compound; case; method; remark; mean rate of pure mass-difference scattering of phonons by defects at 1.5 THz [ns⁻¹]; mean rate of pure mass-difference scattering of phonons by defects at 2 THz [ns⁻¹]; mean rate of pure mass-difference scattering of phonons by defects at 3 THz [ns⁻¹]; mean rate of pure mass-difference scattering of phonons by defects at 4 THz [ns⁻¹]; mean rate of pure mass-difference scattering of phonons by defects at 6 THz [ns⁻¹]; mean rate of pure mass-difference scattering of phonons by defects at 8 THz [ns⁻¹]
zinc-blende BP; silicon at the phosphorus position (Si_{P}), charge -1, defect conc. 1E20 cm-3, w/o free-carrier scattering; HSE06 (partly with r2SCAN force constants) + T-matrix and Boltzmann transport; "the same calculation in r2SCAN missed its lab check on dopants that give free carriers; the change in the bonds probably reaches beyond the atoms calculated"; 0.00029; 0.00094; 0.0051; 0.018; 0.14; 0.77